r2SCAN gives titanium on Ru sites in the RuAl(110) / N-terminated TiN(111) coincidence interface (minimum-energy site, areal solute density 1/1.64 nm⁻², commensurate 13:21 surface cells, θ = 11.3°, ε(TiN) = 1.7%, -1.2%) (remark: an idealized interface, with no sites tried inside the TiN) a shortest Ti-N distance from the solute of 1.96 angstrom, a shortest Ti-Al distance from the solute of 2.62 angstrom, a Ti solute charge from Bader analysis of 1.57 e and a V_Vor(Ti solute) of 12.1 Å³.